First-principles data

a free-standing (101) film of 6 cation layers cut from rutile (P42/mnm) TiO2, 2×1 cell, with 2 × (O replaced by NH) on each face per 50 Å² cell by one-shot HSE06 on r2SCAN+rVV10 orbitals and geometries (remark: not checked against measurements; these methods wrongly put other TiO2 phases below rutile) -> energy relative to the bulk rutile (P42/mnm) phase and free NH3 and H2O at 0 K 348.0 meV per cation
the gas-phase ion-pair formation e⁻ + AlHPh → AlPh⁺ + H⁻ + e⁻ by ωB97M-V//ωB97X-D3(BJ) (remark: not checked against measurements) -> thermodynamic threshold (T = 0 K) 8.64 eV
Ta monovacancy in a-TaB₂, site-averaged by DFT-r2SCAN (remark: not checked against measurements; a learned potential made the glass; sites were chosen for an easy hop of the host's atom) -> activation barrier for an adjacent Ta atom to fill the vacancy 1.89 eV
ordered Sc₀.₁₂₅Al₀.₈₇₅N (Cm, monoclinic), O(N) defect, ordered alloy, substitution at a 2a site surrounded by 3 aluminum and 1 scandium atoms, on average 1.92 Å away by DD-RSH-CAM (remark: a lower state may be missing; a charge may not be stable; this method missed its lab check) -> (0/+1) donor level above the valence band 5.35 eV, (0/+1) donor level below the conduction band 0.67 eV, (-1/0) acceptor level above the valence band 5.50 eV, (-1/0) acceptor level below the conduction band 0.51 eV
Mo (Im-3m), randomly placed interstitial B atoms, 6.0 per 100 lattice sites by r2SCAN on PBEsol geometries -> approximate Mo share of the projected DOS at the Fermi level 99 %, approximate B share of the projected DOS at the Fermi level 1 %
CsCl-type NiAl(110) / C11b WSi2(110) junction, layers listed bottom to top, 8:5 commensurate supercell, up to 1.6% strain, close-packed directions misaligned by 24° between successive crystals by DFT-r2SCAN (remark: an idealized interface) -> interlayer spacing (between the lower NiAl and the upper WSi2) 2.20 Å, shortest Al–Si bond length across the NiAl(bottom)/WSi₂(top) interface 2.67 Å, shortest Al–W bond length across the NiAl(bottom)/WSi₂(top) interface 2.56 Å, shortest Ni–Si bond length across the NiAl(bottom)/WSi₂(top) interface 2.26 Å, shortest Ni–W bond length across the NiAl(bottom)/WSi₂(top) interface 2.96 Å
SiH₄ adsorbed on silicon (100)-(2×1) terminated with one H per dimer atom, non-dissociative adsorption, θ = 0.85 nm⁻² by CCSD(T)-corrected RPA+rSE//r2SCAN+rVV10 (remark: not checked against measurements) -> adsorption energy, defined as E(adsorbate/surface) − E(surface) − E(free adsorbate) -0.21 eV
tetragonal (P42/nmc) ZrO2 with Nb on 3.12% of the cation sites and N on 1.56% of the anion sites, stress-free, one quasi-random Zr31NbO63N cell by DFT-r2SCAN (remark: the same calculation in r2SCAN+rVV10 missed its lab check) -> average low-frequency dielectric constant at constant strain 56.8, lowest eigenvalue of the clamped static dielectric tensor 18.3, intermediate principal static dielectric constant at constant strain 74.4, maximum principal static dielectric constant, strain-clamped 77.7
free-standing (011) slab of polar orthorhombic (Pca21) HfO₂ with 8 cation layers, unpassivated film, in-plane lattice biaxially strained by +1.5%, c is the polar axis by one-shot HSE06 on r2SCAN+rVV10 orbitals and geometries (remark: not checked against measurements) -> energy of the equally strained parent crystal relative to the unstrained bulk monoclinic (P21/c) phase 87.1 meV per cation
bare Ir(111), surface Ir atom (bonded to 9 Ir, and to Zr of the adsorbate; level with the adsorbate-free surface's top heavy atom; one of 2 alike) beside intact adsorbed Zr(NMe2)4, coverage 0.98 per nm² by PBEsol ΔSCF on r2SCAN+rVV10 geometries (remark: its lab check passed, but had no case like this) -> EB(Ir 4f7/2) (EF = 0, calibrated to one experimental line) 60.28 eV, Ir 4f7/2 core-level shift with respect to the substrate line -0.53 eV
SiHMe3 adsorbed on a free monolayer of MoS2, with one top S in 16 missing, non-dissociative adsorption, θ = 0.72 nm⁻² by r2SCAN+rVV10 -> shortest non-bonded adsorbate H to surface Mo distance 3.53 Å
a-In–Ga–Zn–O with cation ratio In:Ga:Zn = 1:3:2, Ga atom (bonded to 4 O at 1.83 to 1.86 Å) (the lower in coupling of 2 such), pristine, quenched model 2 by HSE06 on r2SCAN geometries (remark: such values missed their lab check; a learned potential made the glass) -> ⁷¹Ga QCC (C_Q) -6.9 MHz